[PET-OMat-S (machine-learned potential)] ScAlTe₂ in P-3m1, 4 + 4 superlattice: formation energy from the elements = -0.67 eV atom⁻¹
[DFT-HSE06] LiCuGeSe₃ in P1, 2 + 2 superlattice: calculated E_gap = 1.08 eV